DFT results

formula & space group & case & functional & remark & total magnetic moment per atom [μ_B/atom] \\
\hline
tetragonal RbMnSb(100) surface & P4/nmm, #129 & 11.5 Å film & PBEsol & not the ground state & 1.33 \\